Calculated properties

r²SCAN predicts that Ca3Cr3N5 (space group #2) has a one-dimensional rms displacement of Ca atoms at 298 K of 0.096 Å, a one-dimensional rms displacement of Cr atoms at 298 K of 0.073 Å and a one-dimensional rms displacement of N atoms at 298 K of 0.096 Å.
r2SCAN+rVV10 predicts that RbNaS (space group #129) has a one-dimensional rms displacement of Rb atoms at 298 K of 0.149 Å, a one-dimensional rms displacement of Na atoms at 298 K of 0.132 Å and a one-dimensional rms displacement of S atoms at 298 K of 0.121 Å.
r2SCAN+rVV10 gives Sr3In2As4 (space group #58) a one-dimensional rms displacement of Sr atoms at 298 K of 0.108 Å, a one-dimensional rms displacement of In atoms at 298 K of 0.098 Å and a one-dimensional rms displacement of As atoms at 298 K of 0.097 Å.
r²SCAN gives InGeIrO6 (space group #163) a one-dimensional rms displacement of In atoms at 298 K of 0.062 Å, a one-dimensional rms displacement of Ge atoms at 298 K of 0.061 Å, a one-dimensional rms displacement of Ir atoms at 298 K of 0.052 Å and a one-dimensional rms displacement of O atoms at 298 K of 0.072 Å.
r²SCAN gives Na5GeP3 (space group #14) a one-dimensional rms displacement of Na atoms at 298 K of 0.156 Å, a one-dimensional rms displacement of Ge atoms at 298 K of 0.098 Å and a one-dimensional rms displacement of P atoms at 298 K of 0.111 Å.
r2SCAN+U gives AgFe3(SO4)2(OH)6 (space group R-3m) a one-dimensional rms displacement of Ag atoms at 298 K of 0.187 Å, a one-dimensional rms displacement of Fe atoms at 298 K of 0.082 Å, a one-dimensional rms displacement of H atoms at 298 K of 0.158 Å, a one-dimensional rms displacement of S atoms at 298 K of 0.082 Å and a one-dimensional rms displacement of O atoms at 298 K of 0.106 Å.
r²SCAN predicts that Ga4As3N (space group #215) has a one-dimensional rms displacement of Ga atoms at 298 K of 0.085 Å, a one-dimensional rms displacement of As atoms at 298 K of 0.080 Å and a one-dimensional rms displacement of N atoms at 298 K of 0.079 Å.
r²SCAN gives YPt2B2C (space group #139) a one-dimensional rms displacement of Y atoms at 298 K of 0.085 Å, a one-dimensional rms displacement of Pt atoms at 298 K of 0.071 Å, a one-dimensional rms displacement of B atoms at 298 K of 0.082 Å and a one-dimensional rms displacement of C atoms at 298 K of 0.085 Å.
r²SCAN predicts that Mg2Al3CrS8 (space group R-3m) has a one-dimensional rms displacement of Mg atoms at 298 K of 0.091 Å, a one-dimensional rms displacement of Al atoms at 298 K of 0.087 Å, a one-dimensional rms displacement of Cr atoms at 298 K of 0.077 Å and a one-dimensional rms displacement of S atoms at 298 K of 0.082 Å.
r²SCAN gives GaVO4 (space group #63) a one-dimensional rms displacement of Ga atoms at 298 K of 0.068 Å, a one-dimensional rms displacement of V atoms at 298 K of 0.062 Å and a one-dimensional rms displacement of O atoms at 298 K of 0.080 Å.
r2SCAN+rVV10 predicts that Ag3NbTe2Se2 (space group #35) has a one-dimensional rms displacement of Ag atoms at 298 K of 0.169 Å, a one-dimensional rms displacement of Nb atoms at 298 K of 0.109 Å, a one-dimensional rms displacement of Te atoms at 298 K of 0.143 Å and a one-dimensional rms displacement of Se atoms at 298 K of 0.140 Å.
r2SCAN+U predicts that melilite-type K2CoV2O7 has a one-dimensional rms displacement of K atoms at 298 K of 0.150 Å, a one-dimensional rms displacement of Co atoms at 298 K of 0.109 Å, a one-dimensional rms displacement of V atoms at 298 K of 0.100 Å and a one-dimensional rms displacement of O atoms at 298 K of 0.136 Å.
r²SCAN gives A15 Cr3Ir a one-dimensional rms displacement of Cr atoms at 298 K of 0.065 Å and a one-dimensional rms displacement of Ir atoms at 298 K of 0.059 Å.
r²SCAN predicts that MgO (space group P63mc) has a one-dimensional rms displacement of Mg atoms at 298 K of 0.075 Å and a one-dimensional rms displacement of O atoms at 298 K of 0.076 Å.
r²SCAN predicts that Y2Zr2O7 pyrochlore has a one-dimensional rms displacement of Y atoms at 298 K of 0.095 Å, a one-dimensional rms displacement of Zr atoms at 298 K of 0.063 Å and a one-dimensional rms displacement of O atoms at 298 K of 0.088 Å.
r²SCAN predicts that YbCdPb (space group #189) has a one-dimensional rms displacement of Yb atoms at 298 K of 0.119 Å, a one-dimensional rms displacement of Cd atoms at 298 K of 0.136 Å and a one-dimensional rms displacement of Pb atoms at 298 K of 0.114 Å.
r²SCAN predicts that HfZrO4 (space group I41/a) has a one-dimensional rms displacement of Hf atoms at 298 K of 0.067 Å, a one-dimensional rms displacement of Zr atoms at 298 K of 0.066 Å and a one-dimensional rms displacement of O atoms at 298 K of 0.084 Å.
r²SCAN predicts that β-LiRhO2 has a one-dimensional rms displacement of Li atoms at 298 K of 0.154 Å, a one-dimensional rms displacement of Rh atoms at 298 K of 0.060 Å and a one-dimensional rms displacement of O atoms at 298 K of 0.078 Å.
r²SCAN predicts that NbP (space group P-6m2) has a one-dimensional rms displacement of Nb atoms at 298 K of 0.051 Å and a one-dimensional rms displacement of P atoms at 298 K of 0.060 Å.
r2SCAN+rVV10 gives Na6SnCl8 (space group #225) a one-dimensional rms displacement of Na atoms at 298 K of 0.150 Å, a one-dimensional rms displacement of Sn atoms at 298 K of 0.135 Å and a one-dimensional rms displacement of Cl atoms at 298 K of 0.146 Å.
r²SCAN predicts that ordered Cd0.125Zn0.875Se (space group #216) has a one-dimensional rms displacement of Cd atoms at 298 K of 0.126 Å, a one-dimensional rms displacement of Zn atoms at 298 K of 0.116 Å and a one-dimensional rms displacement of Se atoms at 298 K of 0.101 Å.
r²SCAN gives Rb2NaCo(CN)6 (space group #14) a one-dimensional rms displacement of Rb atoms at 298 K of 0.187 Å, a one-dimensional rms displacement of Na atoms at 298 K of 0.147 Å, a one-dimensional rms displacement of Co atoms at 298 K of 0.127 Å, a one-dimensional rms displacement of C atoms at 298 K of 0.147 Å and a one-dimensional rms displacement of N atoms at 298 K of 0.188 Å.
r²SCAN predicts that CrN (space group #63) has a one-dimensional rms displacement of Cr atoms at 298 K of 0.050 Å and a one-dimensional rms displacement of N atoms at 298 K of 0.056 Å.
r²SCAN predicts that Cu3Au-type MnZn3 has a one-dimensional rms displacement of Mn atoms at 298 K of 0.079 Å and a one-dimensional rms displacement of Zn atoms at 298 K of 0.086 Å.